Computed values

gas-phase ligand exchange between TaH(CH3)2Cl2 and SiH4 to form TaH2(CH3)Cl2 and SiH3CH3 | ωB97M-V//ωB97X-D3(BJ) | κ_Eck at 100 °C for the highest-lying TS: 1.1 | κ_Eck at 200 °C for the highest-lying TS: 1 | κ_Eck at 300 °C for the highest-lying TS: 1 | κ_Eck at 400 °C for the highest-lying TS: 1
gas-phase proton-transfer reaction WHF5 + H2 → WH2F4 + HF | ωB97M-V//ωB97X-D3(BJ) | κ_Eck at 100 °C for the highest-lying TS: 2 | κ_Eck at 200 °C for the highest-lying TS: 1.5 | κ_Eck at 300 °C for the highest-lying TS: 1.3 | κ_Eck at 400 °C for the highest-lying TS: 1.2
the gas-phase protolysis VCl4 + HN(CH3)2 → V(N(CH3)2)Cl3 + HCl | ωB97M-V//ωB97X-D3(BJ) | κ_Eck at 100 °C for the highest-lying TS: 1.7 | κ_Eck at 200 °C for the highest-lying TS: 1.4 | κ_Eck at 300 °C for the highest-lying TS: 1.2 | κ_Eck at 400 °C for the highest-lying TS: 1.2
gas-phase ligand exchange between SiH2ICH2CH3 and Zn(C2H5)2 to form SiH2(CH2CH3)2 and Zn(C2H5)I | ωB97M-V//ωB97X-D3(BJ) | κ_Eck at 100 °C for the highest-lying TS: 1 | κ_Eck at 200 °C for the highest-lying TS: 1 | κ_Eck at 300 °C for the highest-lying TS: 1 | κ_Eck at 400 °C for the highest-lying TS: 1
gas-phase ligand exchange between Al(CH3)2Cl and TiCl4 to form Al(CH3)Cl2 and Ti(CH3)Cl3 | ωB97M-V//ωB97X-D3(BJ) | κ_Eck at 100 °C for the highest-lying TS: 1 | κ_Eck at 200 °C for the highest-lying TS: 1 | κ_Eck at 300 °C for the highest-lying TS: 1 | κ_Eck at 400 °C for the highest-lying TS: 1
gas-phase ligand exchange MoCp2Cl2 + Al(CH3)3 → Mo(CH3)Cp2Cl + Al(CH3)2Cl | ωB97M-V//ωB97X-D3(BJ) (remark: spin-contaminated) | κ_Eck at 100 °C for the highest-lying TS: 1 | κ_Eck at 200 °C for the highest-lying TS: 1 | κ_Eck at 300 °C for the highest-lying TS: 1 | κ_Eck at 400 °C for the highest-lying TS: 1
gas-phase reaction between RuOF4 and N2H4 yielding the addition product Ru(NH2NH)(OH)F4 | ωB97M-V//ωB97X-D3(BJ) | Eckart tunneling enhancement factor at 100 °C for the highest TS of the reaction on the triplet surface: 1 | Eckart tunneling enhancement factor at 200 °C for the highest TS of the reaction on the triplet surface: 1 | Eckart tunneling enhancement factor at 300 °C for the highest TS of the reaction on the triplet surface: 1 | Eckart tunneling enhancement factor at 400 °C for the highest TS of the reaction on the triplet surface: 1
gas-phase silylation MoH2(EtCp)2 + SiH4 → MoH(EtCp)2(SiH3) + H2 | ωB97M-V//ωB97X-D3(BJ) | κ_Eck at 100 °C for the highest-lying TS: 2.1 | κ_Eck at 200 °C for the highest-lying TS: 1.5 | κ_Eck at 300 °C for the highest-lying TS: 1.3 | κ_Eck at 400 °C for the highest-lying TS: 1.2